First-principles data

formula  case  functional  remark  ¹⁷O quadrupole coupling C_Q (eQV_zz/h) [MHz]  EFG asymmetry parameter η
amorphous In-Ga-Zn-O (In:Ga:Zn = 1:1:4)  O atom (bonded to 2 In and 2 Zn at 2.02 to 2.19 Å), non-defective cell, melt-quench realization 6  r2SCAN meta-GGA  such values missed their lab check; a learned potential made the glass; the sign means little, as η is near 1  -2.63  0.98